DFT results

With PBEsol, we obtain for the (11-20) surface of BaPtZn (P-6m2) (8.8 Å film) (remark: doubtful) a DOS near EF (about ±0.2 eV) of 0.416 states/eV per atom. Calculations on the (11-20) surface of Y3Sc2 (R-3m) (3.4 Å film) with HSEsol yield a DOS near EF (about ±0.2 eV) of 1.714 states/eV per atom. With TM, we obtain for Ca5Mg4Al (P4/mmm) a DOS near EF (about ±0.2 eV) of 0.780 states/eV per atom. Calculations on the TaW2MoN4(11-20) surface (P-6m2) (slab thickness = 5.7 Å) with HSE06 yield a DOS near EF (about ±0.2 eV) of 0.275 states/eV per atom. Calculations on LaZnAl (C2/m) with r²SCAN+SOC yield a DOS near EF (about ±0.2 eV) of 0.415 states/eV per atom. With PBEsol, we obtain for the ordered Mg2.5Zn0.5Ga2(110) surface (P4/mmm) (slab thickness = 9.3 Å) a DOS near EF (about ±0.2 eV) of 0.406 states/eV per atom. Calculations on the Y3Se2S2(001) surface (C2/m) (slab thickness = 13.6 Å) with r2SCAN yield a DOS near EF (about ±0.2 eV) of 0.261 states/eV per atom. With r2SCAN, we obtain for the LiSr2RuO6(100) surface (I4/m) (slab thickness = 10.9 Å) a DOS near EF (about ±0.2 eV) of 0.332 states/eV per atom, an electron spin polarization in an energy window around EF of 99.98 % and a maximum atom-resolved spin moment of 1.089 Bohr magnetons. With HISS, we obtain for Ca2Pd3 (P4/mbm) (remark: doubtful) a DOS near EF (about ±0.2 eV) of 0.240 states/eV per atom. With r²SCAN+SOC, we obtain for the Ti6VRh5(010) surface (Cmmm) (slab thickness = 6.4 Å) (remark: doubtful) a DOS near EF (about ±0.2 eV) of 0.862 states/eV per atom. Calculations on Mg2ScPd2 (P-3m1) with r2SCAN yield a DOS near EF (about ±0.2 eV) of 0.528 states/eV per atom. With r²SCAN+SOC, we obtain for the La3Pd3Ge(010) surface (Imm2) (slab thickness = 4.3 Å) a DOS near EF (about ±0.2 eV) of 0.795 states/eV per atom. With r²SCAN+SOC, we obtain for the Mg2Ru2Sn(100) surface (P4/mbm) (slab thickness = 9.9 Å) a DOS near EF (about ±0.2 eV) of 0.812 states/eV per atom. Calculations on the Au2Sb(11-20) surface (P63/mmc) (slab thickness = 6.2 Å) with r²SCAN+SOC yield a DOS near EF (about ±0.2 eV) of 0.545 states/eV per atom. With TM, we obtain for the (111) surface of L12 Pt3In (Pm-3m) (6.9 Å film) a DOS near EF (about ±0.2 eV) of 0.896 states/eV per atom. Calculations on a (111) film of Y2FeGa6 (about 15 Å thick (on the ordered crystal's own axes), with In for the outermost Ga) with LDA yield a DOS near EF (about ±0.2 eV) of 0.516 states/eV per atom, an electron spin polarization in an energy window around EF of -39.74 % and a maximum atom-resolved spin moment of 2.008 Bohr magnetons.